{"formula": "Cd5OTe4", "sg": "I-4m2", "xc": "GW (G0W0 from r2SCAN)", "theoretical VBM–CBM gap [eV]": 1.26}